Computed values

According to r2SCAN meta-GGA, BaAl2Si2 (space group I4/mmm) has a magnetic moment of 0.00 μB per atom.

According to r2SCAN meta-GGA, BaRh (space group Cmcm, orthorhombic) has a magnetic moment of 0.00 μB per atom.

According to r2SCAN+rVV10, CuGaSiTe<sub>4</sub> (space group I-4, tetragonal) has a magnetic moment of 0.00 μB per atom.

At the HSE06+D3 level, Cu<sub>3</sub>Al<sub>2</sub>Se<sub>4</sub>Br (space group I-4m2, tetragonal) shows a magnetic moment of 0.00 μB per atom.

At the r2SCAN meta-GGA level, LiSbO3 (space group C2/m) shows a magnetic moment of 0.00 μB per atom.

According to r2SCAN+rVV10, BeIn<sub>2</sub>S<sub>4</sub> (space group P2<sub>1</sub>/m, monoclinic) has a magnetic moment of 0.00 μB per atom.

According to r2SCAN meta-GGA, LaUO<sub>4</sub> (space group R-3m, rhombohedral) has a magnetic moment of 0.00 μB per atom.

At the r2SCAN+rVV10 level, CuGa<sub>5</sub>Se<sub>8</sub> (space group P-42m, tetragonal) shows a magnetic moment of 0.00 μB per atom.

At the r2SCAN+rVV10 level, LiSrBi (space group Pnma, orthorhombic) shows a magnetic moment of 0.00 μB per atom.

According to r2SCAN meta-GGA, Pa<sub>2</sub>NiGa<sub>4</sub>Sb<sub>2</sub> (space group I4/mmm, tetragonal) has a magnetic moment of 0.00 μB per atom.

According to r2SCAN meta-GGA, Rh8PtAu (space group P4/mmm) has a magnetic moment of 0.00 μB per atom.

According to DFT (PBEsol), Mg<sub>2</sub>MnNi<sub>2</sub> (space group I4/mmm, tetragonal) (remark: the magnetic order is undecided) has a magnetic moment of 0.00 μB per atom.

According to r2SCAN+rVV10, Hf<sub>2</sub>Tl<sub>3</sub>C (space group P-3m1, trigonal) has a magnetic moment of 0.00 μB per atom.

According to r2SCAN+D4, PbFCl-type zirconium oxysulfide has a magnetic moment of 0.00 μB per atom.

At the DFT (PBEsol) level, K2Na5O2Br3 (space group I4/mmm) shows a magnetic moment of 0.00 μB per atom.

According to DFT (PBE), CsSrGe<sub>2</sub> (space group Pmmn, orthorhombic) has a magnetic moment of 0.00 μB per atom.

At the r2SCAN meta-GGA level, TiGeAs (space group P4/nmm, tetragonal) shows a magnetic moment of 0.00 μB per atom.

According to r2SCAN+rVV10, KNa<sub>3</sub>Th<sub>2</sub>P<sub>4</sub> (space group P-3m1, trigonal) has a magnetic moment of 0.00 μB per atom.

According to r2SCAN meta-GGA, CaPd3 (space group I4/mmm) has a magnetic moment of 0.00 μB per atom.

According to r2SCAN+rVV10, Zr<sub>2</sub>Ta<sub>3</sub>Si<sub>4</sub> (space group P2<sub>1</sub>/c, monoclinic) has a magnetic moment of 0.00 μB per atom.

According to vdW-DF-cx, PbCl2-type lanthanum oxyhydride has a magnetic moment of 0.00 μB per atom.

At the r2SCAN meta-GGA level, ThIr<sub>4</sub>B<sub>4</sub> (space group P4<sub>2</sub>/n, tetragonal) shows a magnetic moment of 0.00 μB per atom.

According to r2SCAN meta-GGA, La2Sn2O7 (space group Fd-3m) has a magnetic moment of 0.00 μB per atom.

According to r2SCAN meta-GGA, GaAlO<sub>3</sub> (space group Pna2<sub>1</sub>, orthorhombic) has a magnetic moment of 0.00 μB per atom.

According to r2SCAN meta-GGA, La<sub>2</sub>ZnO<sub>4</sub> (space group I4/mmm, tetragonal) has a magnetic moment of 0.00 μB per atom.

At the r2SCAN meta-GGA level, alpha-gadolinium metaborate (remark: the magnetic order is undecided) shows a magnetic moment of 0.70 μB per atom.

According to DFT (PBEsol), Li<sub>2</sub>BaCaH<sub>6</sub> (space group P4/mmm, tetragonal) has a magnetic moment of 0.00 μB per atom.

At the HSE06+D3 level, CdAlBr<sub>3</sub>Cl (space group P-1, triclinic) shows a magnetic moment of 0.00 μB per atom.

At the r2SCAN meta-GGA level, PdAg<sub>5</sub>Cd (space group Imm2, orthorhombic) shows a magnetic moment of 0.00 μB per atom.

According to r2SCAN+rVV10, Lu<sub>3</sub>InSe<sub>6</sub> (space group R-3, rhombohedral) has a magnetic moment of 0.00 μB per atom.

At the HSE06+D3 level, MgGa<sub>2</sub>Se<sub>4</sub> (magnesium gallium selenide) (space group R-3m, rhombohedral) shows a magnetic moment of 0.00 μB per atom.

According to r2SCAN+U, CuFeInO4 (space group Cm) has a magnetic moment of 0.00 μB per atom.